HISS gives a (11-20)-oriented slab of Ag5Al (film thickness ~9 Å, {110}-oriented with respect to the parent cubic axes, Cd in place of the outermost Ag) a D(E) averaged from about 0.2 eV below to about 0.2 eV above EF of 0.278 states/eV per atom. PBEsol gives Ge at the Si position (GeSi) in A15 Nb3Si (1 out of 8) a D(E) averaged from about 0.4 eV below to about 0.4 eV above EF of 1.070 states/eV per atom. PBEsol predicts that a free-standing 2D crystal of HfMoSn2Se8 (C2/m) (2 layers thick) (remark: not the ground state) has a magnetization M of 0.00 μB/atom. MACE-MPA-0 (machine-learned potential) predicts that SrAg2Al2 (I4/mmm) (remark: without LO-TO splitting) has a highest-frequency Γ mode without LO–TO splitting of 238 cm^-1. DD-r2SCANH gives Ti at the Sc position (TiSc) (4-fold site) in CaMgSc4O8 (R3m) (1 out of 16) (remark: doubtful) a calculated largest Eg near the Fermi energy of 3.491 eV and a calculated E_LUMO − E_HOMO of 3.491 eV. PET-OMAD-S (machine-learned potential) predicts that KIrSe2 (R-3m) (remark: without LO-TO splitting) has a highest-frequency Γ mode without LO–TO splitting of 218 cm^-1. r²SCAN predicts that an yttrium disulfide(010) slab (C2/m) (6.4 Å thick layer) has a calculated band gap of 1.88 eV. PET-MAD-S 1.6 (machine-learned potential) gives ordered Mg0.4Zn0.6Se (I-4m2) a shear modulus (VRH average) of 23.84 GPa, a Hill-averaged Young's modulus of 62.51 GPa, a single-crystal elastic constant C11 of 93.94 GPa, a single-crystal elastic constant C12 of 25.14 GPa, a single-crystal elastic constant C13 of 45.35 GPa and a single-crystal elastic constant C33 of 76.63 GPa.